Simulation summary

compound, system, method, remark, on-site force constant of I along the softest direction [eV/Å²], on-site IFC of I (intermediate axis) [eV/Å²], on-site force constant of I along the stiffest direction [eV/Å²]
diamond-cubic Ge, "point defect I_Ge, defect charge of +1", DFT (PBEsol), "rough, as its electronic state depends on the k-points; the host's gap nearly or wholly closes in this functional; the force constants are rough", 2.7, 2.7, 3.2